Computed values

The (001) surface of LiMg14Ni4TcO20 (P21/m) was studied in the study of adsorption in HSE06+D4 (starting from r2SCAN's structures), where its adsorption energy of CO by HSE06+D4 equals -1.36 eV, its adsorption energy of H2O by HSE06+D4 equals -0.69 eV and its adsorption energy of CO less that of H2O by HSE06+D4 equals -0.67 eV.
Within DFT-HSE06, monoclinic Al$_{2}$ScLuO$_{6}$ (P2$_{1}$/m) is found to have a net magnetic moment of 0.00 μB per atom.
a Heusler SnMnRh$_{2}$(1 1 0) slab (Fm$\bar{3}$m) was studied in RPBE, where its adsorption energy of N by RPBE equals 0.31 eV, its adsorption energy of O by RPBE equals 0.54 eV and its adsorption energy of N less that of O by RPBE equals -0.23 eV.
Within DFT-r2SCAN, Fe10Pd17Al3 (Cmmm) is found to have a largest atomic moment of 3.39 μB, a magnetisation of 1.00 T, a size of the spin polarisation at Fermi level of 52 % and a lead of parallel spins over the best other order of 7 meV per magnetic atom.